DFT results

r²SCAN run on hexagonal LiO [P63/mmc] (remark: doubtful: it includes the strain energy of another functional's geometry) finished: ΔEf = -1.60 eV per atom [measured: formation enthalpy -636 kJ/mol for Li2O2 (298 K)]
GGA-PBE run on A15 Mo3Al [Pm-3n], neutral Mo vacancy, 32-atom cell finished: density of states within about 0.4 eV of the Fermi energy = 0.554 states/eV per atom
GGA-PBEsol run on monoclinic SrHfRu4Si4 [C2/m] finished: ΔEf = -0.67 eV per atom
r²SCAN run on W3MoS4O4 [Cm] finished: directionally averaged hole effective mass (harmonic mean) = 0.527 m_0